First-principles data

Task: estimate the r2SCAN result for an O atom (bonded to 1 In and 2 Ga; 3.49 Å from the defect) at an O vacancy holding one H (charge -1; as H on metal; the missing O was bonded to 2 Ga and 1 Zn; nearest metals Ga at 1.9 Å, Zn at 2.5 Å, Ga at 2.9 Å, Ga at 3.1 Å and In at 3.6 Å) in InGaZnO4 (amorphous) (remark: not checked against measurements; a learned potential made the glass; metals trap two of the electrons, and in HSE06 such forms are almost never as stable as charge +1; includes a lasting rearrangement of the glass; without the cell's charged background, about 0.2 eV higher per unit of positive charge; with the core hole its sign may differ).
Answer: ΔEB(O 1s, initial state) with respect to the pristine-film O average -0.26 eV and initial-state chemical shift of the O 1s XPS binding energy from the same atom's defect-free value -0.06 eV

Q: What does RPBE give for the antiphase boundary on (0 1 1) with displacement vector 1/2[1 0 0] in fluorite AuAl2 (remark: not checked against measurements)?
A: The antiphase boundary energy γ_APB is 0.570 J/m^2.

Q: What does r2SCAN+rVV10 give for AlMe3 adsorbed on hydroxylated α-Al2O3(1-102), with 4.1 terminal OH and 4.1 bridging OH per nm² (not dissociated, surface concentration 0.82E14 cm-2) (remark: at best metastable, as a reacted form is lower in r2SCAN+rVV10)?
A: The net Bader charge of the adsorbate is 0.03 e and the vacuum level shift upon adsorption is 0.50 eV.

Task: estimate the harmonic transition-state theory on r2SCAN+rVV10//rev-vdW-DF2 result for the reaction PtF4* → PtF3* + F* on Si-terminated PtSi(011) (axes b < a < c) (remark: the same calculation in rev-vdW-DF2 missed its lab check on barriers; further bonds break past the saddle).
Answer: 200 °C forward rate constant, log10(k/s⁻¹) 11.4, 300 °C forward rate constant, log10(k/s⁻¹) 11.7, 400 °C forward rate constant, log10(k/s⁻¹) 11.9 and log10 of the reverse rate constant in s⁻¹ at 300 °C, per site at unit coverages -2.8

Q: What does r2SCAN+rVV10 give for the fcc Rh(111) / one sheet of h-BN / fcc Rh(111) junction (listed from the bottom up, matched at 13:16:13 surface cells, strained by up to 1.8%, each crystal's close-packed rows turned from the last one's by 14° then 14°, the two leads aligned, taking the sheet's zigzag rows) (remark: the same calculation in r2SCAN missed its lab check; an idealized interface; a layer is distorted or partly rebuilt; it has moments that may be an artifact)?
A: The work of adhesion (between the h-BN and the upper Rh) is 0.85 J/m².

Task: estimate the r2SCAN result for an O atom (bonded to 4 In; 3.04 Å from the defect) at an O vacancy holding one H (charge +1; as H on metal; the missing O was bonded to 3 In; nearest metals In at 2.3 Å, In at 2.7 Å, In at 2.8 Å, In at 2.8 Å and In at 3.6 Å) in In2O3 (amorphous) (remark: not checked against measurements; a learned potential made the glass; without the cell's charged background, about 0.2 eV higher per unit of positive charge; with the core hole its sign may differ).
Answer: ΔEB(O 1s, initial state) with respect to the pristine-film O average 0.49 eV and initial-state chemical shift of the O 1s XPS binding energy from the same atom's defect-free value 0.00 eV

Task: estimate the LAK on r2SCAN geometries result for the F-43m SiGe host with bismuth incorporated at 3.7% of the silicon lattice positions (8.7×10²⁰ cm⁻³) (atomically ordered alloy, neutral dopants on a regular lattice, r2SCAN cell of the dopant-free crystal, SOC off) (remark: not checked against measurements).
Answer: ratio of doped to pristine band group velocity at the Fermi level, with supercell folding corrected for 0.95, spectral weight of the band crossing EF after unfolding 92 %, Bi band character at EF 5.1 % and Fermi-surface band character from the original atom on the dopant site, before substitution 1.7 %

Q: What does PBEsol give for O at the coincidence interface of Cu(111) with Ru(0001) (one solute atom per 0.72 nm², matched at 13:12 surface cells, rotated by 16.1°, Ru strained by -2.7% and -2.7%) (remark: not checked against measurements; an idealized interface, with no sites tried inside the Ru)?
A: The min E_seg vs. interstitial solute in bulk Cu (E_seg < 0: segregation favored) is -0.91 eV.